DFT results

r2SCAN on HSE06 geometries run on beta-trisilicon tetranitride, V(N), charge 0, spin 1/2, on the N site with 3 Si at a mean 1.73 Å, about Cs symmetry, nucleus: N with 3 Si at 1.73 Å, 4.37 Å from the atom with the most spin, mean of 2 alike (remark: in a test radical the isotropic part was over 25% off the all-electron value) finished: a_iso(¹⁴N) = 2.42 MHz, ¹⁴N anisotropic hyperfine constant b (A∥ = a + 2b) = 0.28 MHz